compound, space group, case, functional, remark, result, lab value
Pt3 S1 Se7 Ti1, P3m1, "neutral Se vacancy (site 4 of 7), 36-atom cell", PBE+D3(BJ), -, mean outward NN displacement Δr around the defect -0.018 Å; largest atomic shift in the host crystal 0.073 Å, -
TaMoS2Se2, P-6m2, "As substituting for Se, 1 in 8", PBE+D3(BJ), doubtful, N(E) within ~0.4 eV of EF 0.515 states/eV per atom, -
Hf5C2N3, R-3m, -, PET-OMAD-S (machine-learned potential), -, elastic constant C44 192.9 GPa, -
Ba-In compound BaIn4, I4/mmm, "(100) face, 4.9 Å film", PET-MAD-S 1.6 (machine-learned potential), -, surface formation energy 0.59 J/m2, -
S1 Se3 Si2, Cm, -, PBE+D3(BJ), -, calculated VBM–CBM gap 1.68 eV, -
titanium oxide (Ti3O2), R-3c, "(10-11) face, 6.3 Å film", GGA-PBEsol, -, mean nearest-neighbour (NN) spacing 1.984 Å; film thickness measured between the outermost atomic centers 5.213 Å; shortest interatomic distance 1.898 Å, -
InAl4, I4/mmm, "(110) surface, 6.3 Å film", GGA-PBE, -, vacuum work function 4.28 eV, -
Al4 As2 P1 Sb1, Pm, -, GGA-PBE, -, hole eff. mass (directional harmonic avg.) 0.237 m_0; GH 37.73 GPa; VRH Young's modulus 94.71 GPa; largest normal-mode wavenumber at the simulation cell's Brillouin-zone center 392.3 cm⁻¹; alloy formation enthalpy from the Amm2 parent compounds Al4As3Sb and Al4P3Sb 2.897 meV per atom; Poisson's ratio (Voigt–Reuss–Hill average) 0.255, -
Na2 O1 Sb2 Ti2, I4/mmm, "neutral interstitial Sb, 35-atom cell, from the pure elements", GGA-PBE, doubtful: it includes the strain energy of another functional's geometry, defect formation energy 3.42 eV, -
lithium iron phosphide (LiFeP), P4/nmm, "(100) face, 3.6 Å film", r2SCAN+rVV10, doubtful: it includes the strain energy of another functional's geometry, surface formation energy 1.85 J/m2, -
Ge1 Mo1 Si1(110) surface, C2/m, 6.0 Å film, r²SCAN, -, vacuum work function 4.96 eV, -
monoclinic zirconia(001) surface, -, 7.8 Å film, GGA-PBE, -, electron affinity 3.21 eV, ZrO2 (phase not stated): electron affinity = 2.4 eV
sodium potassium chloride (NaKCl2), Cmcm, -, DFT-LDA, -, me* 0.43 m_0, -
zirconium titanium nitride (ZrTi5N6), C2/m, "neutral Zr-on-Ti antisite defect (site 1 of 3), 24-atom cell", r2SCAN+D3(BJ)-ATM, -, N(E) within ~0.4 eV of EF 0.391 states/eV per atom, -
titanium tantalum vanadium oxide (Ti2TaVO8), Pmm2, -, GGA-PBE, doubtful: it includes the strain energy of another functional's geometry, E_form -2.79 eV atom⁻¹, -
barium strontium titanium oxide (Ba2SrTi3O9), P4mm, "neutral O vacancy (site 3 of 6), 30-atom cell, from the pure elements", DFT-LDA, -, defect formation energy 5.95 eV, -